DFT results

compound & case & functional & remark & result \\
\hline
reaction Ru(CH2CHCH2)2(cod)* → Ru(CH2CHCH2)2* + cod* on Ru(0001) precovered with 10.1 H per nm² & 1.59 nm² cell, cod: 1,5-cyclooctadiene & harmonic transition-state theory on RPBE//rev-vdW-DF2 & the search may have missed a lower arrangement of the layer; DFT didn't follow the whole path; may be too fast, as any rise to the separated fragments isn't counted & base-10 logarithm of the reaction probability per incident gas molecule at 300 °C, if not blocked by the layer -24.9 \\
Ir(acac)(CO)$_2$* → Ir(acac)(CO)* + CO* on Ir(211) with 4.4 Al per nm² preadsorbed & 1.82 nm² cell, acac: acetylacetonate & harmonic transition-state theory on r2SCAN+rVV10//rev-vdW-DF2 & the same calculation in rev-vdW-DF2 missed its lab check on clean surfaces' barriers; only an estimate, as no saddle converged; may be too fast, as any rise to the separated fragments isn't counted & log10 of the probability of reaction per surface impingement from the gas at 300 °C 0.0 \\
RhCl(CO)$_2$(ads) → RhCl(CO)(ads) + CO(ads) on H-covered Rh(211), initial H coverage 11.2 atoms nm⁻² & 1.07 nm² cell & harmonic transition-state theory on rev-vdW-DF2 & this method missed its lab check on clean surfaces' barriers; the barrier may be too high, as the path starts above the reactants' lowest state; any barrier to entering the layer is left out; may be too fast, as any rise to the separated fragments isn't counted & base-10 logarithm of the reaction probability per incident gas molecule at 300 °C, if not blocked by the layer 0.0 \\
CH$_3$CH$_2$OH* → CH$_3$CH$_2$O* + H* on Mo(110) precovered with 3.6 PF$_3$/nm² & 1.12 nm² cell & harmonic transition-state theory on r2SCAN+rVV10//rev-vdW-DF2 & the same calculation in rev-vdW-DF2 missed its lab check on clean surfaces' barriers; any barrier to entering the layer is left out & base-10 logarithm of the reaction probability per incident gas molecule at 300 °C, if not blocked by the layer 0.0 \\
NbCl$_5$(ads) → NbCl$_4$(ads) + Cl(ads) on Si-terminated NbSi$_2$(10-12), N(CH$_3$)$_2$-precovered at 3.3 nm⁻² & 1.53 nm² cell & harmonic transition-state theory on RPBE//rev-vdW-DF2 & the saddle has no imaginary mode on a rigid slab; the surface itself rearranges; the layer rearranges into a higher form than its reference, and a lower one may exist; the search may have missed a lower arrangement of the layer; may be too fast, as any rise to the separated fragments isn't counted & base-10 logarithm of the reaction probability per incident gas molecule at 300 °C, if not blocked by the layer -18.8 \\